When tetragonal NaLiCrO4 [No. 82] is calculated with PBEsol+U, the volume is 14.9 Å³ per atom.

We ran r2SCAN on rhombohedral CrMoO3 [No. 167] and found that its volume is 11.4 Å³ per atom.

We ran MACE-MPA-0 (machine-learned potential) on Ba2ScBiZr2O9 [Cmmm] and found that its volume is 14.9 Å³ per atom.

We ran PBEsol on rhombohedral Pd2CuSn4 [No. 166] and found that its volume is 20.4 Å³ per atom.

When rhombohedral ZnB2GeO6 [No. 148] is calculated with PBEsol, the volume is 8.8 Å³ per atom.

We ran PBEsol on Pb5SnZnSe7 [R3m] (at 3 GPa) and found that its volume is 25.3 Å³ per atom.

We ran PBEsol on tetragonal YPd6Sb [No. 123] (under uniaxial strain of -1.2% in the [001] direction) and found that its volume is 16.2 Å³ per atom.

We ran PBEsol on orthorhombic Cu2HgSiS4 [No. 31] and found that its volume is 18.8 Å³ per atom.